Computed values

We ran r2SCAN shifted to the HSE06 gap on tetragonal FMnSbSr (space group P4/nmm, tetragonal) and found that its refractive index at 589 nm (E ⊥ c) is 3.25 and its c-axis refractive index at 589 nm is 2.99.
We ran r2SCAN shifted to the HSE06 gap on monoclinic HfO7PbSi2 (space group C2, monoclinic) and found that its c-axis refractive index at 589 nm is 1.88, its n (E ∥ b, λ = 589 nm) is 1.93 and its refractive index at 589 nm normal to the bc plane is 1.96.
When orthorhombic C10H10BCl2F4Mo (space group Pmmn, orthorhombic) is calculated with r2SCAN+rVV10 shifted to the HSE06 gap, the na(589 nm) is 1.81, the n (E ∥ b, λ = 589 nm) is 1.92 and the c-axis refractive index at 589 nm is 1.86.
We ran r2SCAN+U+rVV10 shifted to the HSE06 gap on monoclinic Cl4KMn (space group C2/c, monoclinic) and found that its index of refraction at 589 nm for light polarized 37° from the c-axis is 1.69, its RI at 589 nm (vibration direction 38° from a) is 2.00 and its n (E ∥ b, λ = 589 nm) is 2.03.
When triclinic HgNiPaSe3 (space group P-1, triclinic) is calculated with r2SCAN+rVV10 shifted to the HSE06 gap, the index of refraction at 19° to the b-axis for a wavelength of 589 nm is 2.77, the index of refraction at 589 nm for light polarized 32° from the c-axis is 2.91 and the RI at 589 nm (vibration direction 36° from a) is 3.35.
When monoclinic In5S7Tl (space group P2_1/m, monoclinic) is calculated with r2SCAN shifted to the HSE06 gap, the n (E ∥ b, λ = 589 nm) is 3.01, the index of refraction at 589 nm for light polarized 43° from the c-axis is 3.03 and the RI at 589 nm (vibration direction 30° from a) is 3.11.
When trigonal Al3NbO14Si2Sr3 (space group P321, trigonal) is calculated with r2SCAN shifted to the HSE06 gap, the refractive index at 589 nm (E ⊥ c) is 1.76 and the c-axis refractive index at 589 nm is 1.79.
We ran r2SCAN+rVV10 shifted to the HSE06 gap on monoclinic F8O2ReSb (space group P2_1/c, monoclinic) and found that its index of refraction at 589 nm approximately perpendicular to the bc-plane is 1.65, its index of refraction at 589 nm for light polarized 3° from the c-axis is 1.69 and its n (E ∥ b, λ = 589 nm) is 1.77.
We ran r2SCAN+rVV10 shifted to the HSE06 gap on GdICl2 (space group C2/m) and found that its index of refraction at 589 nm for light polarized 35° from the c-axis is 1.80, its RI at 589 nm (vibration direction 47° from a) is 1.88 and its n (E ∥ b, λ = 589 nm) is 1.90.
When monoclinic BLi2NaO3 (space group P2_1/c, monoclinic) is calculated with r2SCAN shifted to the HSE06 gap, the index of refraction at 589 nm for light polarized 52° from the c-axis is 1.54, the n (E ∥ b, λ = 589 nm) is 1.56 and the RI at 589 nm (vibration direction 36° from a) is 1.58.
When monoclinic Fe5O22P6 (space group P2_1, monoclinic) is calculated with r2SCAN+U shifted to the HSE06 gap, the n (E ∥ b, λ = 589 nm) is 1.82, the index of refraction at 589 nm for light polarized 6° from the c-axis is 1.83 and the index of refraction at 589 nm approximately perpendicular to the bc-plane is 1.85.
When orthorhombic C15H14F2N2O (space group P2_12_12, orthorhombic) is calculated with r2SCAN+rVV10 shifted to the HSE06 gap, the na(589 nm) is 1.75, the n (E ∥ b, λ = 589 nm) is 1.75 and the c-axis refractive index at 589 nm is 1.70.